DFT results

At the r2SCAN+rVV10 level, the reaction Br(g) → Br(surface) on Si(100)-p(2×2) + 8.5 Br/nm², adsorbed on the bare buckled-dimer surface (in-plane supercell area: 1.18 nm2) (remark: this method missed its lab check on metals; a rebuilt layer, which a real surface needn't reach) shows a mean energy change of the reaction on going from zero to this coverage of -3.18 eV.
According to HSE06 on r2SCAN geometries, an O atom (bonded to 1 In, 1 Ga and 1 Zn at 1.84 to 2.12 Å) in amorphous In-Ga-Zn oxide (In:Ga:Zn = 1:1:2) (defect-free, quenched sample 3) (remark: such values missed their lab check; a learned potential made the glass) has a ¹⁷O quadrupolar coupling constant C_Q of 3.82 MHz.
According to PBEsol + SOC + Landauer transport, the interface between fcc Cu(111) and Re2Al(103) (space group C11b) (lower crystal first, 18:5 ratio of surface cells, max. strain 1.5%, 3° between close-packed directions of adjacent crystals) (remark: the same calculation in r2SCAN missed its lab check on sharp joins of pure metals; an idealized interface) has a specific resistance of 1.37 fΩ m², a mean electron reflection probability for incidence from the lower Cu of 65.9 %, a R̄ (incident from the upper Re2Al) of 38.0 % and a G/A (Landauer) of 0.3794 ×10¹⁵ S/m².
At the HSE06 ΔSCF on r2SCAN geometries level, an In atom (with a share of the trapped electrons; neighbours O at 2.04, 2.18, 2.23, 2.34 and 2.59 Å; nearest metal Zn at 2.65 Å; 2.31 Å from the defect) at an O vacancy (charge 0; the missing O was bonded to 1 In, 1 Ga and 2 Zn; nearest metals Zn at 1.4 Å, Zn at 1.7 Å, In at 2.3 Å, Ga at 2.7 Å and Ga at 3.1 Å) in amorphous phase of InGaZnO4 (3 K/ps quench) (remark: not checked against measurements; a learned potential made the glass; includes a lasting rearrangement of the glass) shows an indium 3d core-level binding energy minus its mean value in the film without defects of -0.67 eV.
At the r2SCAN+rVV10 level, the reaction [C2H3O2]* + Ru(tmm)(CO)3 → [C2H3O2]Ru(tmm)(CO)2* + CO (Ru(tmm)(CO)3 = tricarbonyl(trimethylenemethane)ruthenium) at a full inhibitor layer of acetic acid (bound by AcOH + OH* → C2H3O2* + H2O; 3.8 per nm²), less one molecule per cell, on disordered RuO2 layer on Ru(0001), with 3.8 OH per nm² (a model of ruthenium's native oxide) (1.57 nm² cell) (remark: not checked against measurements; an unconfirmed saddle; one patch of a glass that a learned potential made; the reference layer relaxed to a lower form) shows an energy of the transition state with respect to the separated reactants of 1.41 eV and an activation energy from the adsorbed state of 2.23 eV.
At the HSE06 on r2SCAN geometries level, a Ga atom (neighbours O at 1.80, 1.86 and 1.87 Å; nearest metal Zn at 3.00 Å; 2.33 Å from the defect) with the most spin in its sphere at an O vacancy holding one H (charge 0; as H on metal; the missing O was bonded to 2 In, 1 Ga and 1 Zn; nearest metals Zn at 2.0 Å, In at 2.3 Å, In at 2.3 Å, Ga at 2.3 Å and Ga at 3.3 Å) in a-InGaZnO (In:Ga:Zn = 4:1:1) (remark: not checked against measurements; a learned potential made the glass; it may ionize in a larger cell; this method's Ga and In couplings were 30 to 70% too small in two measured radicals; the isotropic part lacks core polarization; this form is never the stable one in HSE06) shows an A_iso(⁶⁹Ga) of 1002 MHz, a ⁶⁹Ga hyperfine tensor eigenvalue closest to zero of 952 MHz, a principal ⁶⁹Ga hyperfine coupling constant of intermediate magnitude of 956 MHz and a principal ⁶⁹Ga HFCC (largest in magnitude) of 1096 MHz.
According to rev-vdW-DF2 on r2SCAN+rVV10 geometries, the reaction Hf-N + HF → Hf-F + H-N of one molecule with one Hf-N bond in amorphous phase of Hf2Si2O5N2 (at one 2.12 Å bond picked for a low product, with the attacked Hf bonded to 3 N and 3 O, and the leaving N to 2 Si and 1 Hf at angles of 121° and 123° to the bond) (remark: the same calculation in r2SCAN+rVV10 missed its lab check on reaction energies; a learned potential made the glass; other bonds change too; the search is unsure in glasses with a metal; the molecule splits at another bond first; the attacked bond doesn't fully break) has an E(product) − E(empty glass) − E(free molecule) of -1.96 eV.
According to r2SCAN on r2SCAN+rVV10 geometries, a surface Ir atom (bonded to 9 Ir, and to Mo of the adsorbate; 0.1 Å above the adsorbate-free surface's top heavy atom; one of 2 alike) beside the adsorbed product of the step MoO2Cl* → MoO2* + Cl* (earlier: MoO2Cl2 dissociates at its bond to Cl) on clean Ir(111) (adsorption density 0.98 nm⁻²) (remark: the product may have lower forms) has a ground-state Bader charge of Ir of -0.29 e and a Bader charge on Ir in the core-hole state, including the charge of the hole of -0.42 e.
At the HSE06 ΔSCF on HSE06+D3(BJ) geometries level, an S atom (bonded to 3 Mo at 2.38 to 2.40 Å; 3.2 Å from the defect's centre; 1.5 Å into the monolayer MoS2 from the interface) at an O dangling bond (backed by one Al) (charge -1; 1.3 Å into the amorphous Al2O3 from the interface) in a stack of amorphous Al2O3 on single-layer MoS2 (remark: atoms' shifts narrowly missed their lab check; one small model of the interface) shows a core-level S 2p binding-energy shift (relative to the mean line inside the monolayer MoS2 without the defect) of -0.07 eV.
At the r2SCAN level, NiRhP (space group P-62m) (r2SCAN-relaxed structure) shows a ρ₀λ product along a (constant mean free path approximation) of 18.1 ×10⁻¹⁶ Ω m², a ρ₀λ product along c (constant mean free path approximation) of 18.4 ×10⁻¹⁶ Ω m² and a resistivity scaling figure of merit ρλ (constant-λ approximation, from orientation-averaged σ) of 18.2 ×10⁻¹⁶ Ω m².
According to r2SCAN, an N dangling bond (backed by two Si and one Ga) with added H near the interface of Si3N4 on the polar faces of GaN (Si3N4/GaN interface #1 (Ga-polar, (0001)), 1.4 Å on the amorphous Si3N4 side) (remark: one site in one model; a lower structure may be missing; not checked against measurements) has a binding energy (positive if bound) relative to interstitial H 1.8 Å into the amorphous Si3N4 (Fermi level at the VBM of GaN) of -0.17 eV, a binding energy (positive if bound) relative to interstitial H 1.8 Å into the amorphous Si3N4 (Fermi level at mid-gap of GaN) of -0.17 eV and a binding energy (positive if bound) relative to interstitial H 1.8 Å into the amorphous Si3N4 (Fermi level at the CBM of GaN) of -0.17 eV.
According to r2SCAN + T-matrix and Boltzmann transport, a F_O center in wurtzite ZnO (q = +1, n_def = 1 × 10²⁰ cm⁻³, no scattering by free carriers) (remark: this method missed its lab check on dopants that give free carriers) has an average defect scattering rate of 1.5 THz phonons from mass contrast alone of 0.0017 ns⁻¹, an average defect scattering rate of 2 THz phonons from mass contrast alone of 0.0053 ns⁻¹, an average defect scattering rate of 3 THz phonons from mass contrast alone of 0.043 ns⁻¹ and an average defect scattering rate of 4 THz phonons from mass contrast alone of 0.037 ns⁻¹.